{"formula": "Si4O5N2 in non-crystalline form", "case": "reaction Si-N + HBr → Si-Br + H-N of one molecule with one Si-N bond, for one 1.62 Å Si–N bond chosen for its low-energy transition state, attacked Si coordinated by 4 N, leaving N by 2 Si, Si–N–Si angle 142°", "xc": "transition-state theory on r²SCAN+rVV10", "remark": "not checked against measurements; a learned potential made the glass; the highest of 2 saddles; the attacked bond doesn't fully break; no tunnelling or back reaction", "log10(A/s⁻¹) at 25 °C (ZPE term included in A)": 11.9, "log10 of the first-order rate constant in s⁻¹ at 400 °C for a molecule adjacent to the bond": 10.2, "log10 of the reaction rate per bond in s⁻¹ at 400 °C, in equilibrium with the gas at 1 bar": 6.4, "log10(A/s⁻¹) at 400 °C (ZPE term included in A)": 11.8, "log10 of the first-order rate constant in s⁻¹ at 900 °C for a molecule adjacent to the bond": 10.8, "log10 of the reaction rate per bond in s⁻¹ at 900 °C, in equilibrium with the gas at 1 bar": 6.1}
{"formula": "amorphous organosilicate dielectric (SiCOH) with a CH2 bridge fraction of 0.25 (model composition Si32C16O48H32)", "case": "reaction Si-C + HBr → Si-Br + H-C of one molecule with one Si-C bond, one bond selected for low E_product, r = 1.87 Å, θ(Si–C–X) = 103°/114°/116°, nearest neighbors of attacked Si: 2 O and 2 C, of leaving C: 2 H and 2 Si", "xc": "transition-state theory on r²SCAN+rVV10", "remark": "not checked against measurements; the glass is a bond-switching model; other bonds change too; no tunnelling or back reaction", "log10(A/s⁻¹) at 900 °C (ZPE term included in A)": 12.0}
{"formula": "GeSe in non-crystalline form", "case": "reaction Ge-Ge + H2S → Ge-SH + H-Ge of one molecule with one Ge-Ge bond, single bond picked as typical, 2.6 Å, attacked Ge with Se/Ge neighbour counts 3/1, leaving Ge with Se/Ge counts 2/1, angles 94° and 103° to the bond", "xc": "transition-state theory on r²SCAN+rVV10", "remark": "not checked against measurements; a learned potential made the glass; other bonds change too; includes the molecule's move from another atom, where it may react more easily; the attacked bond doesn't fully break; no tunnelling or back reaction", "log10(A/s⁻¹) at 25 °C (ZPE term included in A)": 13.8, "log10 of the first-order rate constant in s⁻¹ at 400 °C for a molecule adjacent to the bond": 5.4, "log10(A/s⁻¹) at 400 °C (ZPE term included in A)": 13.5, "log10 of the first-order rate constant in s⁻¹ at 900 °C for a molecule adjacent to the bond": 8.8, "log10(A/s⁻¹) at 900 °C (ZPE term included in A)": 13.4}
{"formula": "amorphous TeO2", "case": "reaction Te-O + NH3 → Te-NH2 + H-O of one molecule with one Te-O bond, at one 1.99 Å bond picked as typical, with the attacked Te bonded to 4 O, and the leaving O to 2 Te at an angle of 126° to the bond", "xc": "transition-state theory on r²SCAN+rVV10", "remark": "not checked against measurements; a learned potential made the glass; a higher saddle may lie on the way; no tunnelling or back reaction", "log10(A/s⁻¹) at 25 °C (ZPE term included in A)": 14.3, "log10 of the first-order rate constant in s⁻¹ at 400 °C for a molecule adjacent to the bond": 3.1, "log10 of the reaction rate per bond in s⁻¹ at 400 °C, in equilibrium with the gas at 1 bar": -4.1, "log10(A/s⁻¹) at 400 °C (ZPE term included in A)": 13.3, "log10 of the first-order rate constant in s⁻¹ at 900 °C for a molecule adjacent to the bond": 7.2, "log10 of the reaction rate per bond in s⁻¹ at 900 °C, in equilibrium with the gas at 1 bar": -0.4}
{"formula": "organosilicate glass (SiCOH) with one methyl group to each Si (modelled as Si22C22O33H66)", "case": "reaction Si-CH3 + HBr → Si-Br + CH4 of one molecule with one Si-CH3 bond, at one 1.85 Å bond picked for a low product, with the attacked Si bonded to 2 O and 2 C, and the leaving C to 3 H and 1 Si at angles of 111°, 111° and 112° to the bond", "xc": "transition-state theory on r²SCAN+rVV10", "remark": "not checked against measurements; the glass is a bond-switching model; no tunnelling or back reaction", "log10(A/s⁻¹) at 900 °C (ZPE term included in A)": 11.5}